DFT results

| compound | space group | case | theory | remark | result |
|---|---|---|---|---|---|
| Zr2VZn | P4/mmm | - | optB88-vdW | - | DOS within ~0.2 eV of EF 1.322 states/eV per atom; ⟨vF⟩ 2.761 10⁵ m/s |
| ReHf2S3Te3 | P3m1, no. 156 | - | vdW-DF-cx | - | DOS within ~0.2 eV of EF 0.406 states/eV per atom |
| Ni2HfP2 | P-3m1, no. 164 | - | DFT (r2SCAN) | doubtful: the average over energy may be far from the value at the Fermi level itself, and can even change the other way | DOS within ~0.2 eV of EF 0.725 states/eV per atom |
| MoZrSe2Te2 | P-6m2, no. 187 | - | EV93 | - | DOS within ~0.2 eV of EF 0.548 states/eV per atom |
| CrMoV2 | F-43m, no. 216 | - | hybrid DFT (HSE06) | - | DOS within ~0.2 eV of EF 0.756 states/eV per atom; ⟨vF⟩ 5.628 10⁵ m/s |
| TiGe | Pnma, no. 62 | - | DFT (LDA) | - | DOS within ~0.2 eV of EF 0.295 states/eV per atom |
| GaLa3O | Pm-3m, no. 221 | - | DFT (r2SCAN) | - | DOS within ~0.2 eV of EF 0.571 states/eV per atom; Voigt–Reuss–Hill shear modulus 39.24 GPa; E_VRH 99.77 GPa; elastic tensor component C11 139.1 GPa; elastic tensor component C12 39.50 GPa; elastic tensor component C44 33.44 GPa |
| RuCuNiAl3 | P3m1 | - | HSE12s | - | DOS within ~0.2 eV of EF 0.404 states/eV per atom |
| NiIr4Si2 | R-3m, no. 166 | - | hybrid DFT (HSE06) | - | DOS within ~0.2 eV of EF 0.420 states/eV per atom |
| ordered Hf0.25Ti0.75P | Pm-3m, no. 221 | on the lattice of HfZr3P4 | DFT (r2SCAN) | - | DOS within ~0.2 eV of EF 0.736 states/eV per atom |
| Nb2Ti2C3 | I4/mmm, no. 139 | - | hybrid DFT (HSE06) | - | DOS within ~0.2 eV of EF 0.442 states/eV per atom |
| NiAg2Si | I-4m2 | - | vdW-DF-cx | - | DOS within ~0.2 eV of EF 0.507 states/eV per atom; ⟨vF⟩ 6.240 10⁵ m/s |